Simulation summary

## pristine monoclinic ZrO2(-111), Cl atom (bonded to Ta, and to Zr of the surface; one of 2 alike) of intact adsorbed TaCl5, at a coverage of 0.75/nm²
r²SCAN+rVV10 results
length of the Cl–Ta bond: 2.48 Å
chlorine–zirconium bond distance to the surface: 2.72 Å
height relative to the topmost heavy atom of the surface before adsorption: 1.5 Å